DFT results

TiMoS3 (P21/m) by r2SCAN → elastic constant (C11) 151 GPa, elastic constant (C12) 39.7 GPa, elastic constant (C13) 61.8 GPa, elastic constant (C22) 207 GPa, elastic constant (C23) 55.9 GPa, elastic constant (C33) 199 GPa